crystal; symmetry; functional; transverse elastic wave velocity in the polycrystal [km/s]; ΘD (elastic) [K]
orthorhombic Ti2RhNiAg2Al2; Fmm2, No. 42; PET-OMat-S (machine-learned potential); 2.029; 274.8
tetragonal ZrMnPd6; P4/mmm, No. 123; PBEsol; 2.585; 349.8